{"formula": "rhombohedral LaSrAsS (11-20)", "sg": "R3m", "case": "8.6 Å thin film", "xc": "DFT-HSE06", "calculated band gap [eV]": 1.6}
{"formula": "tetragonal Hf-Co-Cu compound Hf3Co2Cu", "sg": "P4/mmm", "case": "Fe_Cu, 1 out of 4", "xc": "BEEF-vdW", "remark": "doubtful: it includes the strain energy of another functional's geometry", "substitution energy [eV]": -0.6}
{"formula": "orthorhombic Ca-Zn-Sn compound CaZnSn", "sg": "Pnma", "xc": "DFT-r2SCAN", "formation energy [eV/atom]": -0.6}
{"formula": "orthorhombic Ti-Ta-Co-Al compound Ti2TaCo8Al", "sg": "Pmm2", "case": "substitutional vanadium impurity at the Ti site (next to 2 Al, 12 Co and 2 Ti), 1 out of 4", "xc": "DFT-r2SCAN", "remark": "doubtful", "substitution energy [eV]": 1.0}
{"formula": "tetragonal gallium antimonide (GaSb)", "sg": "I-4m2", "case": "(100) slab, 10.9 Å thin film", "xc": "DFT-r2SCAN", "mean distance to the nearest neighbour [Å]": 2.883, "distance between the film's outermost nuclei [Å]": 9.546, "shortest distance between two atoms [Å]": 2.881}
{"formula": "trigonal Ti5TaC4Si2", "sg": "P-3m1", "case": "Hf_Ti (site 1 of 3), 1 out of 20", "xc": "DFT-r2SCAN", "substitution energy [eV]": 0.2}
{"formula": "W4MoGe5Si5", "sg": "Cm", "case": "neutral Si vacancy (site 3 of 5), 30-atom cell", "xc": "rev-vdW-DF2", "density of states within about 0.4 eV of the Fermi level [states/eV per atom]": 0.337}
{"formula": "trigonal Ni-Ag-Cu-In compound NiAgCu2In2", "sg": "P3m1", "xc": "DFT-r2SCAN", "density of states within about 0.2 eV of the Fermi level [states/eV per atom]": 0.292}
{"formula": "monoclinic NiBaSiGe", "sg": "Pm", "xc": "N12", "density of states within about 0.4 eV of the Fermi level [states/eV per atom]": 0.608}
{"formula": "Sr8Ca", "sg": "I4/mmm", "case": "(101) surface, 10.6 Å film", "xc": "r2SCAN+rVV10", "calculated band gap [eV]": 0.0}
{"formula": "tetragonal calcium lanthanum nitride (CaLa4N4)", "sg": "I4/m", "case": "(001) slab, 7.9 Å thin film", "xc": "r2SCAN+SOC", "density of states within about 0.2 eV of the Fermi level [states/eV per atom]": 0.547}
{"formula": "L12 Pd3Fe", "sg": "Pm-3m", "case": "In_Pd, 1 out of 24", "xc": "DFT-r2SCAN", "density of states within about 0.4 eV of the Fermi level [states/eV per atom]": 0.737, "spin polarisation near the Fermi level [%]": -54.47, "net spin moment of the cell [μB]": 34.61, "largest spin moment on one atom [μB]": 3.605}